crystal; space group; case; method; remark; result; observed
YNbSe4; P2/m, no. 10; ultrathin sheet, 2 ML; r2SCAN; -; workfunction 5.92 eV; -
GeSi2N4; Pm, no. 6; neutral Ge vacancy (site 2 of 2), 28-atom supercell, referenced to the pure elements; WC; doubtful: it includes the strain energy of another functional's geometry; E_form 8.61 eV; -
alpha-Ga2O3; R-3c; (0001) surface, 6.7 Å film; optB86b-vdW; -; E_vac − E_CBM 4.26 eV; Ga2O3 (C2/m): electron affinity = 4 eV (approximate)
Cs2FI; P4/mbm; -; PBE+D4; -; "ε_∞ (isotropic average) 2.830; n_avg (long-wavelength limit, mean over directions) 1.682; linear birefringence (e-ray index minus o-ray index) 0.069"; -
TiTa2Si6(001) slab; C222, no. 21; 13.1 Å slab; vdW-DF2; -; density of states within about 0.2 eV of the Fermi energy 0.593 states/eV per atom; -
PbMg5TeSSe4; Cm; -; r2SCAN; -; cell volume per atom 28.6 Å³ per atom; -
PdPt3GeSi3; Pm, no. 6; -; PET-MAD-S 1.6 (machine-learned potential); -; "transverse elastic wave velocity in the polycrystal 2.224 km/s; θ_D^el 298.9 K"; -
Nb2VB3; I4/mmm, no. 139; -; PET-OMat-S (machine-learned potential); -; "G_H 127.0 GPa; Hill-averaged Young's modulus 322.0 GPa; maximum phonon frequency at Γ (simulation cell) 681.2 cm-1"; -